DFT results

compound & space group & system & method & remark & result \\
\hline
NbMnIn & P6$_{3}$/mmc, No. 194 & - & DFT-LDA & doubtful & DOS spin polarization near E$_{F}$ -31.14 % \\
Pd2Co3Pt2Ni & I-4m2 & +1.5% biaxial strain in the (100) plane, other dimensions held & DFT (PBEsol) & - & DOS spin polarization near E$_{F}$ -66.89 %; maximum local spin moment 1.956 μ_B; strain energy E$_{s}$ 8.821 meV atom⁻¹; average of the two in-plane principal stresses (tension taken as positive) 6.948 GPa \\
Mo$_{3}$Fe & Pm$\bar{3}$n, No. 223 & - & HISS & doubtful & DOS spin polarization near E$_{F}$ 22.02 % \\
Fe$_{4}$IrIn$_{5}$ & P4/mmm, No. 123 & - & DFT (PBEsol) & - & DOS spin polarization near E$_{F}$ -64.85 %; maximum local spin moment 2.099 μ_B \\
CoPtPd$_{2}$ & I$\bar{4}$m2, No. 119 & - & r2SCAN meta-GGA & - & DOS spin polarization near E$_{F}$ -55.96 %; maximum local spin moment 2.263 μ_B \\
CsRb$_{3}$Mn$_{2}$Sb$_{4}$ & Amm2, No. 38 & - & DFT-LDA & - & DOS spin polarization near E$_{F}$ 5.30 %; maximum local spin moment 3.578 μ_B \\
Ti3Pd2PtIn3 & P-62m & +2.4% uniaxial strain along [0001] & HISS & doubtful & DOS spin polarization near E$_{F}$ -67.83 %; strain energy E$_{s}$ 3.307 meV atom⁻¹; uniaxial normal stress (compression negative) 2.375 GPa \\
Mn$_{5}$Fe$_{2}$Co$_{3}$ & P4/mmm, No. 123 & - & DFT (PBEsol) & - & DOS spin polarization near E$_{F}$ 79.14 %; maximum local spin moment 2.637 μ_B \\
NbMoTi2O8 & C222 & -3% biaxial strain in the (001) plane & r2SCAN meta-GGA & - & DOS spin polarization near E$_{F}$ 74.82 %; maximum local spin moment 2.149 μ_B; strain energy E$_{s}$ 12.26 meV atom⁻¹; average of the two in-plane principal stresses (tension taken as positive) -5.157 GPa \\
TiHf2VO8 & C222 & +2% biaxial strain in the (100) plane, other dimensions held & r2SCAN meta-GGA & - & DOS spin polarization near E$_{F}$ 98.68 %; maximum local spin moment 0.894 μ_B; average of the two in-plane principal stresses (tension taken as positive) 7.635 GPa \\
PuSe & Pm$\bar{3}$m, No. 221 & - & WC & - & DOS spin polarization near E$_{F}$ 91.43 %; maximum local spin moment 5.333 μ_B \\
Mn$_{2}$Ni$_{3}$Au$_{3}$ & Pmmm, No. 47 & - & DFT-LDA & doubtful & DOS spin polarization near E$_{F}$ 51.11 % \\